Task: estimate the PBEsol result for Cu₃AgCd₂I₈ in C2.
Answer: mh* (harmonic average over directions) 0.551 m_e and E_mix (ref. Ag₂CdI₄ and Cu₂CdI₄, both I4̄2m) 1.764 meV per atom

Task: estimate the r²SCAN+D3(BJ)-ATM result for a 2D sheet of CdI2-type calcium diiodide (2-layer slab).
Answer: mh* (harmonic average over directions) 0.605 m_e

Q: What does HSE06 give for KBaHgSb in F4̄3m?
A: The mh* (harmonic average over directions) is 0.390 m_e.

Q: What does LDA give for YGaI₄ in C2/m?
A: The mh* (harmonic average over directions) is 0.505 m_e, the modulus of rigidity (Hill average) is 9.95 GPa, the Young's modulus E in the Hill approximation is 25.18 GPa and the VRH Poisson's ratio is 0.265.

Task: estimate the optB86b-vdW result for Ga₄BP₅ in R3m.
Answer: mh* (harmonic average over directions) 0.224 m_e

Q: What does MS0 give for a 2D sheet of lutetium oxide bromide in R3̄m (1L nanosheet)?
A: The mh* (harmonic average over directions) is 1.641 m_e.

Q: What does optB86b-vdW give for a 2D sheet of Y₂CI₂ in P3̄m1 (1L nanosheet)?
A: The mh* (harmonic average over directions) is 0.341 m_e.

Task: estimate the r2SCAN result for Ba₂ThCu₂Se₅ in C2/m.
Answer: mh* (harmonic average over directions) 0.596 m_e

Task: estimate the r²SCAN+rVV10 result for CoVO₄ in C2/m (remark: doubtful).
Answer: mh* (harmonic average over directions) 1.154 m_e

Task: estimate the r2SCAN result for CsHBr₂ in I4/mcm (remark: doubtful).
Answer: mh* (harmonic average over directions) 1.298 m_e

Task: estimate the r2SCAN result for BaTaNO₂ in Imma.
Answer: mh* (harmonic average over directions) 0.334 m_e and optical transition energy (median) 5.503 eV

Q: What does N12 give for zirconium(IV) sulfide in R3̄m?
A: The mh* (harmonic average over directions) is 1.008 m_e.

Q: What does SG4 give for LiCuHPS₄ in P1 (remark: doubtful)?
A: The mh* (harmonic average over directions) is 1.327 m_e.

Task: estimate the rVV10 result for a sheet of MoTe2 in P-6m2 (1 layer).
Answer: mh* (harmonic average over directions) 0.702 m_e

Q: What does OFR2 give for MgAlInSnO₆ in R3 (remark: doubtful)?
A: The mh* (harmonic average over directions) is 2.370 m_e.

Task: estimate the rVV10 result for a sheet of CuTeSeCl in P21/c (3 layers).
Answer: mh* (harmonic average over directions) 3.684 m_e

Q: What does r2SCAN give for Mg₂TaN₃ in C2/c?
A: The mh* (harmonic average over directions) is 0.615 m_e.

Task: estimate the r2SCAN result for HgP2 in Cm (remark: doubtful).
Answer: mh* (harmonic average over directions) 1.834 m_e

Task: estimate the r2SCAN result for magnesium germanium nitride in I4̄2d.
Answer: mh* (harmonic average over directions) 0.590 m_e

Q: What does r²SCAN+D4 give for K₂TlPO₄ in Imm2 (remark: doubtful)?
A: The mh* (harmonic average over directions) is 1.334 m_e.

Task: estimate the r2SCAN result for Ca₂ScBiO₆ in P2₁/c (remark: doubtful).
Answer: mh* (harmonic average over directions) 1.959 m_e

Q: What does PBEsol give for strontium carbonate in R32 (remark: doubtful)?
A: The mh* (harmonic average over directions) is 2.576 m_e.

Q: What does LDA give for a sheet of TiSnPtS6 in Cm (2 layers)?
A: The mh* (harmonic average over directions) is 0.320 m_e.

Task: estimate the PBEsol result for YSc₃Al₄O₁₂ in Pm.
Answer: mh* (harmonic average over directions) 1.090 m_e, modulus of rigidity (Hill average) 120.3 GPa, Young's modulus E in the Hill approximation 304.2 GPa, highest zone-center phonon frequency of the computed cell 717.2 cm-1, E_mix (ref. ScAlO₃ and YAlO₃, both Pnma) 11.77 meV per atom and VRH Poisson's ratio 0.264

Q: What does PBEsol give for ordered Al₁.₅In₀.₅O₃ in Cm?
A: The mh* (harmonic average over directions) is 2.850 m_e and the E_mix (ref. In₂O₃ and Al₂O₃, both C2/m) is 41.82 meV per atom.

Q: What does r2SCAN give for Cs₂Rb₂Ag₃AuS₂Se₂ in P1 (remark: doubtful: two programs disagree under PBEsol)?
A: The mh* (harmonic average over directions) is 0.831 m_e.

Q: What does r²SCAN+D3(BJ) give for Pt₃SeS₅ in Cm (remark: doubtful)?
A: The mh* (harmonic average over directions) is 1.030 m_e.

Task: estimate the PBEsol result for ordered GaP₀.₈As₀.₂ in I4̄m2.
Answer: mh* (harmonic average over directions) 0.184 m_e, modulus of rigidity (Hill average) 51.06 GPa, Young's modulus E in the Hill approximation 126.6 GPa, c11 157.7 GPa and c12 27.95 GPa

Task: estimate the mBEEF result for BaMgY₂O₅ in Immm (remark: doubtful).
Answer: mh* (harmonic average over directions) 1.554 m_e

Task: estimate the r2SCAN result for K2MgGeS4 in I-42m (remark: doubtful).
Answer: mh* (harmonic average over directions) 1.500 m_e

Q: What does LDA give for Al₄Si₄Te₃Se in Pm?
A: The mh* (harmonic average over directions) is 0.348 m_e.

Task: estimate the rVV10 result for a sheet of WMoSSe3 in P2/m (2 layers).
Answer: mh* (harmonic average over directions) 1.385 m_e